We ran r2SCAN on BaOsCoO6 [P312] and found that its formation energy is -1.7 eV/atom.

We ran HISS on a (100)-oriented surface of ScNb₂Si₂ [P4/mbm, no. 127] (d_slab = 10.3 Å) and found that its DOS within ~0.2 eV of EF is 0.527 states/eV per atom.